First-principles data

Task: estimate the DFT-r2SCAN result for the neutral F interstitial (F_i) in CsCrTe2 [#160] (28 atoms per supercell).
Answer: largest shift of a host atom 0.124 Å

Q: What does DFT-PBEsol give for GdAlF6 [#225] (remark: doubtful)?
A: The hole mass (harmonic mean over directions) is 4.639 m_e.

Task: estimate the DFT-r2SCAN result for the Rh6Zn5B (010) surface [#71] (d_slab = 8.9 Å).
Answer: density of states within about 0.2 eV of the Fermi level 0.562 states/eV per atom

Task: estimate the DFT-r2SCAN result for the Ti4CSb2 (001) surface [#139] (d_slab = 21.0 Å).
Answer: work function 3.70 eV

Q: What does vdW-DF2 give for Ta substituting for Hf in β-HfMo2O8 [C2/c] (1 in 4) (remark: doubtful: the moment doesn't fit the electron count, so bands are partly filled on this k-mesh)?
A: The calculated widest gap near the Fermi level is 2.675 eV and the calculated gap between filled and empty levels is 0.000 eV.

Q: What does DFT-PBEsol give for a neutral Ba vacancy (next to 10 Ga and 2 Sn) in Ba2Ga3Sn [Pmm2] (24-atom cell, from the pure elements)?
A: The formation energy is 3.02 eV.

Q: What does DFT-r2SCAN give for substitutional Pb on the Hf site (Pb_Hf) in HfO2 (hafnium oxide) [#29] (doped with 6.25% lead)?
A: The lattice constant a is 5.264 Å, the lattice constant b is 5.042 Å, the lattice constant c is 5.076 Å, the mean distance from the doped site to its 7 nearest neighbours is 2.226 Å and the change in volume per atom is 0.908 %.

Q: What does WC give for CdHg2S3 [#44] (remark: doubtful: the gap is so narrow that the bands may be crossed or inverted)?
A: The calculated smallest direct gap is 0.093 eV.

Task: estimate the DFT-PBEsol result for a neutral vacant Mg site (Va_Mg) in Mg6SiO8 [#225] (60 atoms per supercell).
Answer: net spin moment of the cell 2 μB and largest spin moment on one atom 0.187 μB

Task: estimate the PET-OMat-S (machine-learned potential) result for the (110) surface of MnRhPtAl [F-43m] (6.4 Å film).
Answer: surface energy 1.56 J/m2

Q: What does SevenNet-l3i5 (machine-learned potential) give for the NbIr5Ga4 (110) surface [#123] (d_slab = 4.2 Å)?
A: The surface energy is 1.52 J/m2.

Task: estimate the r²SCAN+rVV10 result for SrIn5 [#216].
Answer: density of states within about 0.4 eV of the Fermi level 0.517 states/eV per atom